NbCa2O3N in Cmc2_1, No. 36
functional: DFT-r2SCAN
RMS atomic displacement (Ca, a axis, 298 K): 0.074 Å
root-mean-square displacement of calcium atoms along b at 298 K: 0.084 Å
rms thermal displacement of Ca atoms parallel to c at 298 K: 0.085 Å
RMS atomic displacement (Nb, a axis, 298 K): 0.065 Å
root-mean-square displacement of niobium atoms along b at 298 K: 0.062 Å
rms thermal displacement of Nb atoms parallel to c at 298 K: 0.060 Å

BaAs2P in C2/m, No. 12
functional: r2SCAN+rVV10
vibrational free energy F_vib at T = 50 K: 30 meV atom⁻¹
vibrational free energy F_vib at T = 100 K: 25 meV atom⁻¹
vibrational free energy F_vib at T = 200 K: 3 meV atom⁻¹
vibrational free energy F_vib at T = 298 K: -30 meV atom⁻¹
vibrational free energy F_vib at T = 600 K: -173 meV atom⁻¹
vibrational free energy F_vib at T = 1000 K: -422 meV atom⁻¹

MnNdSbO in P4/nmm, No. 129, at 300 K
functional: DFT-r2SCAN
median vg (heat carriers, highest-κ direction): 1.4 km/s
median τ of heat-carrying phonons along the κ_max direction: 11 ps

ZnSrBaS3 in Pnma, No. 62
functional: r2SCAN+rVV10
Ba RMS displacement per axis at 0 K: 0.039 Å
Sr RMS displacement per axis at 0 K: 0.043 Å
Zn RMS displacement per axis at 0 K: 0.046 Å
S RMS displacement per axis at 0 K: 0.053 Å

ZnCd2O3 in Imm2, No. 44
functional: HSE06 + SOC
equilibrium electron-hole pair density of the undoped crystal at 900 K: 2.8e+16 cm^-3

Sn2Hg3Cs2S8 in P-1, No. 2, electrons
functional: HSE06 + SOC
thermopower at room temperature for a doping level of 1e+18 cm⁻³: -354 μV/K
thermopower at room temperature for a doping level of 1e+19 cm⁻³: -169 μV/K
thermopower at room temperature for a doping level of 1e+20 cm⁻³: -52 μV/K

IrPTe in Pbca, electrons
functional: r2SCAN + SOC
remark: The undoped crystal's own electrons and holes change the coefficient by 10 μV/K or more up to 10¹⁸ per cm³ at 900 K, and the second set's often at heavier doping and lower temperature too. Those values hang on the gap, and on giving electrons and holes the same relaxation time. r2SCAN usually makes a gap too narrow. HSE06 gives these bands a gap of 1.54 eV
thermopower at room temperature for a doping level of 1e+18 cm⁻³: -486 μV/K
thermopower at room temperature for a doping level of 1e+19 cm⁻³: -291 μV/K
thermopower at room temperature for a doping level of 1e+20 cm⁻³: -119 μV/K
thermopower at room temperature for a doping level of 1e+21 cm⁻³: -39 μV/K

Al2CaCl8 in I4_1/acd, No. 142
functional: r2SCAN and r2SCAN+rVV10
electronic contribution to the dielectric constant: 2.50
optical index n: 1.58
birefringence Δn: 0.002
below-bandgap Fresnel reflectance: 0.051
electronic contribution to the polarizability: 24.6 Å³ per formula unit
maximum polar-mode LO frequency ωLO: 544 cm^-1